[rev-vdW-DF2] WBr5 adsorbed on the Si-terminated (112) surface of tetragonal WSi2 precovered with Si at 14.5 nm⁻², supercell area of 1.24 nm² (remark: it may split as it lands; the search may have missed a lower arrangement of the layer): shortest adsorbate-to-substrate W–Si bond distance = 2.52 Å, shortest adsorbate-to-substrate Br–Si bond distance = 2.40 Å, longest intra-adsorbate W-Br bond length = 2.75 Å